| Formula | System | Theory | Remark | Result |
|---|---|---|---|---|
| orthorhombic (Pca2_1) HfO2(001) ferroelectric capacitor with Mo(110) electrodes at zero bias | 8 cation planes thick, bcc Mo strained to fit the film, abrupt single-domain model, polarization counted from cubic fluorite, with 1/2 O added for each outermost cation at its top interface, at the bottom electrode | PBEsol on r2SCAN+rVV10 geometries | the same calculation in r2SCAN+rVV10 missed its lab check; includes any change in the interface's bonding | change in the electron barrier on polarization switching (pointing away from the electrode minus toward it) -0.53 eV |
| orthorhombic (Pca2_1) Hf0.5Zr0.5O2(001) ferroelectric capacitor with Mo(111) electrodes at zero bias | 8 cation layers thick, ordered alloy, bcc Mo strained to match the film, abrupt interfaces, single domain, polarization referenced to cubic fluorite | PBEsol with a finer k-mesh on r2SCAN+rVV10 geometries | the same calculation in r2SCAN+rVV10 missed its lab check; the electrode is strained by up to 6.3%; an electrode reconstructed; includes any change in the interface's bonding | change in the electron barrier on polarization switching (pointing away from the electrode minus toward it) -1.02 eV |
| ferroelectric Pca2_1 Hf0.5Zr0.5O2(001) film sandwiched between Ti-terminated TiN(111) electrodes under short-circuit conditions | 8 cation planes thick, ordered alloy, rock-salt TiN strained to fit the film, single domain, polarization counted from cubic fluorite, with Ge in place of all the outermost cations at its top interface, at the bottom electrode | LDA on r2SCAN+rVV10 geometries | the same calculation in r2SCAN+rVV10 missed its lab check; an interface reacted; includes any change in the interface's bonding | change in the electron barrier on polarization switching (pointing away from the electrode minus toward it) 0.48 eV |
| ferroelectric Pca2_1 ZrO2(001) film sandwiched between Ta-terminated TaN(111) electrodes under short-circuit conditions | 8-cation-layer film, NaCl-type TaN coherently strained to it, single domain, atomically abrupt interfaces, cubic fluorite as the polarization reference | LDA on r2SCAN+rVV10 geometries | the same calculation in r2SCAN+rVV10 missed its lab check; an electrode reconstructed; includes any change in the interface's bonding | change in the electron barrier on polarization switching (pointing away from the electrode minus toward it) -0.69 eV |
| (001)-oriented ferroelectric PbZr0.5Ti0.5O3 film (P4mm) sandwiched between short-circuited cobalt-terminated CoAl(001) electrodes | 16 cation planes thick, ending in (Zr,Ti)O2 below and PbO above, ordered alloy, CsCl-type CoAl strained to fit the film, abrupt single-domain model, at the bottom electrode | r2SCAN+rVV10 | this method missed its lab check; sensitive to spin; a band edge is near the Fermi level in r2SCAN+rVV10, so carriers may spill into the film; includes any change in the interface's bonding | change in the electron barrier on polarization switching (pointing away from the electrode minus toward it) 1.28 eV; effective screening length 0.077 Å |
| (0001)-oriented wurtzite Al0.67Sc0.33N between shorted (110)-oriented molybdenum electrodes | 8 cation planes thick, ordered alloy with zigzag chains of the rarer cation, bcc Mo strained to fit the film, abrupt single-domain model, with Ta in place of the metal of the electrode's first plane at its top interface, at the top electrode | PBEsol with a finer k-mesh on r2SCAN+rVV10 geometries | the same calculation in r2SCAN+rVV10 missed its lab check; includes any change in the interface's bonding | change in the electron barrier on polarization switching (pointing away from the electrode minus toward it) -0.63 eV |
| T-phase (P4mm) BaTiO3 (001) layer between two grounded Pt (001) contacts | 17 cation planes thick, ending in BaO, fcc Pt strained to fit the film, abrupt single-domain model, with Pb in place of all the outermost cations at its top interface, at the bottom electrode | TASK on r2SCAN+rVV10 geometries | the same calculation in r2SCAN+rVV10 missed its lab check; includes any change in the interface's bonding | change in the electron barrier on polarization switching (pointing away from the electrode minus toward it) -0.54 eV |
| orthorhombic (Pca2_1) Hf0.5Zr0.5O2(001) ferroelectric capacitor with W(110) electrodes at zero bias | 8 cation planes thick, ordered alloy, bcc W strained to fit the film, abrupt single-domain model, polarization counted from cubic fluorite, with Ta in place of all the outermost cations and 1/2 O added for each outermost cation at its top interface, at the bottom electrode | r2SCAN+rVV10 | this method missed its lab check; includes any change in the interface's bonding | change in the electron barrier on polarization switching (pointing away from the electrode minus toward it) -0.54 eV; effective screening length -0.045 Å |
| T-phase (P4mm) PbTiO3 (001) layer between two grounded Al (001) contacts | 16 cation planes thick, ending in TiO2 below and PbO above, fcc Al strained to fit the film, abrupt single-domain model, at the bottom electrode | spin-polarized r2SCAN+rVV10 on geometries relaxed without spin | the same calculation in r2SCAN+rVV10 missed its lab check; carriers spilled into the film in r2SCAN+rVV10, so barriers and fields reflect a pinned band edge, not the interface; an electrode reconstructed; sensitive to the k-mesh; includes any change in the interface's bonding | change in the electron barrier on polarization switching (pointing away from the electrode minus toward it) 0.30 eV |
| a shorted capacitor of wurtzite Zn0.67Mg0.33O (0001) between Rh-ended RhAl(001) electrodes | 8 cation planes thick, ordered alloy with zigzag chains of the rarer cation, CsCl-type RhAl strained to fit the film, abrupt single-domain model | LDA on r2SCAN+rVV10 geometries | the same calculation in r2SCAN+rVV10 missed its lab check; the electrode is strained by up to 5.8%; a band edge may be pinned at the Fermi level; includes any change in the interface's bonding | change in the electron barrier on polarization switching (pointing away from the electrode minus toward it) -0.28 eV |
| orthorhombic (Pca2_1) Hf0.5Zr0.5O2(111) ferroelectric capacitor with Ru(0001) electrodes at zero bias | 6 cation planes thick, ordered alloy, hcp Ru strained to fit the film, abrupt single-domain model, polarization counted from cubic fluorite, with Sn in place of all the outermost cations at its top interface, at the bottom electrode | LDA on r2SCAN+rVV10 geometries | the same calculation in r2SCAN+rVV10 missed its lab check; includes any change in the interface's bonding | change in the electron barrier on polarization switching (pointing away from the electrode minus toward it) -0.24 eV |
| ferroelectric Pca2_1 ZrO2(001) film sandwiched between Ti-terminated TiN(111) electrodes under short-circuit conditions | 8 cation planes thick, rock-salt TiN strained to fit the film, abrupt single-domain model, polarization counted from cubic fluorite, with 1/2 O removed and 1/2 N added for each outermost cation at its top interface, at the top electrode | PBEsol on r2SCAN+rVV10 geometries | the same calculation in r2SCAN+rVV10 missed its lab check; a band edge is near the Fermi level in r2SCAN+rVV10, so carriers may spill into the film; electrons in the film probably pin an interface's barrier; includes any change in the interface's bonding | change in the electron barrier on polarization switching (pointing away from the electrode minus toward it) 0.62 eV |
| capacitor at V = 0 (film: wurtzite Al0.67Sc0.33N (0001), both electrodes: TiN (111) with Ti termination) | 8 cation planes thick, ordered alloy with zigzag chains of the rarer cation, rock-salt TiN strained to fit the film, abrupt single-domain model, with W in place of the metal of the electrode's first plane at its top interface, at the top electrode | PBEsol on r2SCAN+rVV10 geometries | the same calculation in r2SCAN+rVV10 missed its lab check; the electrode is strained by up to 5.6%; an electrode reconstructed; includes any change in the interface's bonding | change in the electron barrier on polarization switching (pointing away from the electrode minus toward it) -0.64 eV |